crystal & space group & functional & E$_{f}$ [eV atom⁻¹] \\
\hline
tetragonal Ti$_{5}$Fe$_{4}$Cu & P4/mmm, no. 123 & DFT-r2SCAN & -0.19 \\